Calculated properties

According to RPBE//rev-vdW-DF2, atomic C coadsorbed with 9.8 preadsorbed O atoms per nm² on Ru(0001) (lateral cell area: 1.02 nm²) (remark: the same calculation in rev-vdW-DF2 missed its lab check on clean surfaces) has a ΔEf [CH4(g)/H2(g) reference] of 2.82 eV and a coverage-induced change in adsorption energy from the clean surface (positive if weaker) of 1.37 eV.